* fluorite-type cobalt disilicide, +3% biaxial strain in the (001) plane, other dimensions held: DFT (r2SCAN) density of states N(E) averaged over approximately EF ± 0.2 eV 0.350 states/eV per atom, average Fermi velocity 7.451 10⁵ m/s